DFT-PBEsol gives a (101̄0)-cut slab of SnPbS₂ (about 8 Å thick ({211} on the underlying cubic axes), with Zn for the outermost Pb) a mean distance to the nearest neighbour of 2.568 Å, a height between the outermost atoms of 7.231 Å and a distance from a replaced site to the nearest atom of the rest of the film of 2.231 Å.

WC gives the (112̄0) GaCuPdBa surface (R3m) (4.4 Å film) (remark: doubtful: it includes the strain energy of another functional's geometry) a surface energy of 0.86 J/m2.

r2SCAN+rVV10 predicts that a Cl substitutional on O (site 3 of 3) in Ti₂LaKO₆ (P4/mmm) (1 in 24) (remark: doubtful: it includes the strain energy of another functional's geometry) has a substitution energy of 3.48 eV.

DFT-PBEsol gives a neutral Al antisite on the As site (next to 1 Al and 3 Ga) in Al₂Ga₅As₃Sb₄ (Imm2) (28-atom cell, from the pure elements) (remark: doubtful) a formation energy of 2.21 eV.

DFT-r2SCAN gives the (001) NiLaGe₂ surface (Pnma) (10.5 Å film) a mean distance to the nearest neighbour of 2.527 Å, a distance between the film's outermost nuclei of 8.936 Å and a shortest distance between two atoms of 2.253 Å.

DFT-PBEsol predicts that the (100) CuPd₆Fe₂ surface (Fmmm) (3.9 Å film) has a mean distance to the nearest neighbour of 2.492 Å, a distance between the film's outermost nuclei of 1.968 Å and a shortest distance between two atoms of 2.464 Å.

DD-RSH-CAM predicts that a Co substitutional on Ge in rutile germania (P4₂/mnm) (1 in 8) has a calculated gap between filled and empty levels of 3.042 eV, a net spin moment of the cell of 1 μB and a largest spin moment on one atom of 1.506 μB.

DFT (LDA) gives the (11-20) surface of Ca4Ag2InGa (R-3m) (13.0 Å film) a density of states within about 0.2 eV of the Fermi level of 0.675 states/eV per atom.

rVV10 predicts that TlLaI (P3̄m1) has a formation energy of -1.07 eV/atom.

DFT-r2SCAN predicts that the (10-10) surface of Hf2Mn3Ga (P63/mmc) (12.7 Å film) has a mean distance to the nearest neighbour of 2.609 Å, a distance between the film's outermost nuclei of 12.65 Å and a shortest distance between two atoms of 2.369 Å.

DFT-HSE06 gives the (110) AlGaInP₃ surface (Cmc2₁) (11.6 Å film) a mean distance to the nearest neighbour of 2.361 Å, a distance between the film's outermost nuclei of 11.10 Å and a shortest distance between two atoms of 2.266 Å.

r2SCAN+rVV10 gives VZnLa₂O₆ (R3̄) a largest spin moment on one atom of 0.832 μB.

HISS gives Sn₂Zn₃MgO₈ (Imm2) a calculated widest gap near the Fermi level of 4.042 eV and a calculated gap between filled and empty levels of 4.042 eV.

HSEsol gives Sn₃Ge₄Si₅ (P1) a density of states within about 0.4 eV of the Fermi level of 0.044 states/eV per atom.

MACE-MPA-0+D3(BJ) (machine-learned potential) predicts that Hf₂STe₃ (P3̄m1) has a volume of 27.5 Å³/atom.

AM05 gives RuRb₂Cl₄Br₂ (I4/mmm) a density of states within about 0.4 eV of the Fermi level of 0.466 states/eV per atom, a spin polarisation near the Fermi level of -83.10 % and a largest spin moment on one atom of 1.406 μB.